Calculated properties

## Ga4P3N (Pm-3m)
BEEF-vdW results
E_form: 0.25 eV/atom

## Al2CS (I-42d, No. 122)
MS2 results
E_form: -0.68 eV/atom

## Ba-Zn-Al compound Ba2ZnAl (Imm2, No. 44)
DFT-r2SCAN results
D_calc: 4.665 g/cc
average nearest-neighbor distance: 3.045 Å

## FeSi2C6P6 (P-31m, No. 162)
r2SCAN+rVV10 results
E_form: 1.18 eV/atom

## ordered In0.5Ga0.5P (P3m1, No. 156), (0001) plane strained biaxially by +1.5%, remaining dimensions unchanged
DFT-PBEsol results
direction-averaged hole mass mh (harmonic mean): 0.158 m_e
E(ε) − E(0): 5.395 meV/atom
mean biaxial stress (tension positive): 2.457 GPa

## Ni-Fe compound Ni2Fe (P2/m, No. 10), sheared by +5.4% between the [010] and [001] axes
optPBE-vdW results
near-Fermi-level density of states (DOS, window half-width ≈ 0.2 eV): 0.916 states/eV per atom
spin polarization around the Fermi energy: -62.32 %
maximum local spin moment: 2.571 μB

## AlW4 (I4/m)
vdW-DF-cx results
atomic volume: 15.5 A^3/atom

## Cu3AsS3Se (Cm), -2.25% biaxial strain in the (010) plane
DFT-r2SCAN results
lattice parameter a: 7.401 Å
cell parameter along the b axis: 7.658 Å
length of lattice vector c: 6.358 Å
D_calc: 4.972 g/cc
average nearest-neighbor distance: 2.259 Å
minimum distance from S to its nearest neighbors: 2.240 Å

## nickel silicide (Ni5Si) (C2/m, No. 12)
DFT-r2SCAN results
average distance from the Ni site to its 12 nearest neighbors: 2.456 Å

## Ir-Ag-Cu-Al compound Ir3AgCu2Al2 (Pmmm, No. 47)
DFT-HSE06 results
atomic volume: 13.5 A^3/atom

## MnNi6Sn (P4/mmm)
DFT-PBEsol results
near-Fermi-level density of states (DOS, window half-width ≈ 0.2 eV): 0.980 states/eV per atom
spin polarization around the Fermi energy: -9.67 %
maximum local spin moment: 3.080 μB

## potassium sodium yttrium chloride (K2NaYCl6) (R-3, No. 148)
DFT-HSE06 results
theoretical min. direct gap: 6.741 eV
median optical transition energy: 11.15 eV